Computed values

SiF2 on a distorted clean cubic TaN(100) surface, coverage 0.65 per nm², intact by rev-vdW-DF2 (remark: the thin slab distorts; the surface is metastable, as it has a lower form; a bond of the surface opens) → shortest bond from adsorbate Si to surface N 1.67 Å